Simulation summary

We ran DFT-HSE06 on a zinc interstitial in luzonite-type Ga0.75Al0.25As (an ordered alloy, with the pure elements as reservoirs) (remark: a lower state may be missing; the guest may have taken a host atom's site; not checked against measurements) and found that its defect formation energy of the 0 charge state for E_F at the valence band edge is 2.29 eV.
We ran optB88-vdW//rev-vdW-DF2 on the reaction Hf(CH3)(NH2)Cp2* + H* → Hf(NH2)Cp2* + CH4* on Hf/N-terminated HfN(100) (remark: this method puts whole depositions too far uphill) and found that its Δ_rE for separately adsorbed species is 0.01 eV.
When an ordered monolayer of the phosphonic acid C18H39O3P (R-PO(OH)2 → RPO3* + H2, R = octadecyl) on bare Co(0001) (4.76 molecules per nm², 1 per cell) is calculated with BEEF-vdW on rev-vdW-DF2 geometries (remark: not checked against measurements; uncertain by about 0.2 μB), the change in the ferromagnetic slab's spin magnetic moment on monolayer formation is 0.7 μB per molecule.
We ran r²SCAN ΔSCF on r²SCAN+rVV10 geometries on a C atom (bonded to 2 H, C and S) of intact adsorbed BuSH on bare anatase TiO2(101) (coverage 0.86 per nm²) (remark: its lab check passed, but had no case like this) and found that its C 1s BE (vs. E_vac of the adsorbate-free surface, one-point calibration to experiment) is 290.90 eV.